Calculations on a neutral H interstitial in LuPb2SbO6 (C2/m) (30-atom cell, from the pure elements) with PBEsol (remark: doubtful: the cell's symmetry or starting geometry may have kept it from a lower structure) yield an energy of formation of 2.34 eV.
With SevenNet-l3i5 (machine-learned potential), we obtain for the neutral Bi self-interstitial in Bi₅S₈ (F4̄3m) (26-atom cell, Bi-rich) an energy of formation of -1.07 eV.
With PBEsol, we obtain for a neutral missing As atom (site 2 of 4) in In₄GaAs₄Sb (Cm) (30-atom cell, from the pure elements) (remark: doubtful) an energy of formation of 2.31 eV.
Calculations on a neutral missing Pd atom (site 3 of 7) in Pd₁₃Sn₂ (P1̄) (30-atom cell, Pd-rich) with r²SCAN+D3(BJ)-ATM (remark: doubtful: it includes the strain energy of another functional's geometry) yield an energy of formation of 1.10 eV.
Calculations on a neutral Ti interstitial in Ti2C (P-3m1) (27-atom cell, Ti-rich) with rMS-RPBEl (remark: doubtful: it includes the strain energy of another functional's geometry) yield an energy of formation of 4.26 eV.
Calculations on a neutral Ga vacancy (site 2 of 5) in InGa5As5Sb (Pm) (24-atom cell, from the pure elements) with SCAN+rVV10 (remark: doubtful: it includes the strain energy of another functional's geometry) yield an energy of formation of 3.20 eV.
With r2SCAN, we obtain for a neutral missing Sr atom in SrMg₂InGe (I4mm) (25-atom cell, from the pure elements) an energy of formation of 2.85 eV.
Calculations on a neutral missing Te atom (next to 6 Pb) in SrPb₂Te₃ (P3̄m1) (24-atom cell, from the pure elements) with LDA (remark: doubtful: it includes the strain energy of another functional's geometry) yield an energy of formation of 2.57 eV.
Calculations on the neutral Pt self-interstitial in Pt₅AlSn (P4/mmm) (28-atom cell, from the pure elements) with PBEsol+SOC yield an energy of formation of 0.14 eV.
Calculations on neutral antisite Pd on the Pt sublattice in Mg₂PtPd (Cmmm) (32-atom cell, from the pure elements) with PET-OMat-S (machine-learned potential) yield an energy of formation of 0.28 eV.
With SevenNet-0 (machine-learned potential), we obtain for a neutral Ru vacancy in Ta2RuNiSi2 (R3m) (24-atom cell, from the pure elements) an energy of formation of 0.43 eV.
With LAK, we obtain for a neutral missing Sb atom (3-fold site) in KV₃Sb₅ (P6/mmm) (27-atom cell, from the pure elements) (remark: doubtful: it includes the strain energy of another functional's geometry) an energy of formation of 0.65 eV.
Calculations on a neutral Li interstitial defect in Cd₃In₂GeO₈ (Cm) (28-atom cell, from the pure elements) with PBEsol yield an energy of formation of -1.30 eV.
With r²SCAN+SOC, we obtain for a neutral Ta vacancy in TaIr (P4/mmm) (32-atom cell, Ta-rich) an energy of formation of 2.38 eV.
With optB88-vdW, we obtain for neutral antisite Ru on the W sublattice in WRuO₄ (Cmmm) (24-atom cell, from the pure elements) (remark: doubtful: it includes the strain energy of another functional's geometry) an energy of formation of 2.50 eV.
Calculations on the neutral Cd self-interstitial in MgCd₃SeTe₃ (R3m) (32-atom cell, from the pure elements) with r2SCAN yield an energy of formation of 2.19 eV.
Calculations on a neutral missing Te atom in Ga₂Se₂Te (Cc) (40-atom cell, from the pure elements) with MS0 (remark: doubtful: it includes the strain energy of another functional's geometry) yield an energy of formation of 2.20 eV.
With r²SCAN+SOC, we obtain for a neutral Rb vacancy (7-fold site) in Rb2AgPS4 (P-1) (32-atom cell, from the pure elements) (remark: doubtful: it includes the strain energy of another functional's geometry) an energy of formation of 3.62 eV.
Calculations on neutral antisite Zr on the Sc sublattice in MgScZr (P4/nmm) (24-atom cell, from the pure elements) with PBEsol yield an energy of formation of 0.12 eV.
Calculations on a neutral missing Al atom in BaAlGe (P6̄m2) (24-atom cell, from the pure elements) with r2SCAN (remark: doubtful: it includes the strain energy of another functional's geometry) yield an energy of formation of 0.98 eV.
Calculations on a neutral missing C atom (site 2 of 3) in NbSi₄C₅ (I4̄m2) (50-atom cell, from the pure elements) with PBEsol (remark: doubtful: the cell isn't fully relaxed) yield an energy of formation of 3.87 eV.
With PET-MAD-S 1.6 (machine-learned potential), we obtain for neutral antisite Pt on the Ir sublattice (4-fold site) in Sr₂Ir₃PtGa₄ (P4̄m2) (30-atom cell, from the pure elements) an energy of formation of -0.63 eV.
With r²SCAN+D4, we obtain for a neutral missing Ga atom (site 6 of 6) in Ga₆Al₂NP₇ (Pm) (32-atom cell, from the pure elements) an energy of formation of 4.94 eV.
With r²SCAN+D3(BJ)-ATM, we obtain for a neutral missing Ge atom (site 1 of 2) in HfTiGe₂O₈ (Imm2) (24-atom cell, from the pure elements) (remark: doubtful: it includes the strain energy of another functional's geometry) an energy of formation of 11.36 eV.